First-principles data

[PBEsol] low-cristobalite SiO₂(101) (single-silanol coverage: 4.9 nm⁻²), band of the umbrella of CH3 bonded to C (mixed with the C-C stretch of CH2 bonded to C and Ru; 4 modes per cell) at the reacting site after the step O-H* + Ru(EtCp)(dmpd) → O-Ru(dmpd)* + EtCpH (dmpd = 2,4-dimethylpentadienyl), cell area 1.6 nm² (remark: not checked against measurements; the product may have lower forms): per-cell infrared absorption intensity for light polarized normal to the surface = 2.4 km/mol
[rev-vdW-DF2] amorphous InGaZnO4 with 6.9 OH per nm², band of the O-H stretch of hydrogen-bonded OH bonded to Al and In (one mode per cell) at the reacting site after the step O-AlCl2* + H2O → O-AlCl(OH)* + HCl (earlier: AlCl3 monomer binds at O-H and loses Cl as HCl), 1.2 nm² cell (remark: not checked against measurements; one small patch, and a learned potential made the glass; the product may have lower forms): per-cell infrared absorption intensity for light polarized normal to the surface = 100 km/mol